DFT results

Task: estimate the r2SCAN result for Ti3VN [P2/m].
Answer: shear modulus 91 GPa and modulus of elasticity in tension 226 GPa